Computed values

Formula & Symmetry & Theory & Theoretical density [g cm⁻³] & Decomposition energy ΔEd (compound minus competing phases) [meV/atom] & Energy of cohesion [eV/atom] \\
\hline
cesium americium chloride (CsAmCl3) & P4/mbm & r2SCAN+rVV10 & 4.71 & 24 & 3.93 \\